Simulation summary

1. thermal ALD of tungsten films on W(110) from WBr5, with B2H6 as the second reactant, doses: 10 Pa for 2 s then 100 Pa for 10 s, with 5 s purges: a mean-field microkinetic model on optB88-vdW//rev-vdW-DF2 (worse than guessing on published processes) (remark: this model missed its lab check; no growth of W, with solid W2B favoured; that may be false, as this functional puts deposition too far uphill; the outcome rests on a by-product's vapour pressure, which is very unsure) net W GPC at 200 °C 0.00 atoms/nm²